1. Al2B5N4As3 [Imm2]: PBEsol mean atomic volume 11.8 Å^3/atom
2. Hf2TaGe2 [P4/mbm]: PET-OMat-S (machine-learned potential) (remark: without LO-TO splitting) highest phonon wavenumber at q = 0 (without LO–TO splitting) 268 cm^-1
3. In3Sn [P6_3/mmc]: SCAN+rVV10 mean atomic volume 26.1 Å^3/atom
4. ZrPtS4 [P2/m]: LDA (remark: doubtful) hole effective mass (harmonic mean over directions) 0.630 m₀
5. Mg3Al2O6 [R3m]: SevenNet-l3i5 (machine-learned potential) ΔH_f -2.74 eV/atom
6. CrSnO2 [P6_3/mmc], FM configuration: PBEsol maximum local spin moment 2.833 μ_B, DOS within ~0.4 eV of E_F 0.169 states/eV per atom, spin polarization around the Fermi energy 37.96 %
7. Ag2HgSnSSe3 [Cm]: LMBJ hole effective mass (harmonic mean over directions) 0.260 m₀
8. Cs3Cu2Cl3IBr [I-4m2]: r2SCAN+D4 calculated E_g^dir 1.715 eV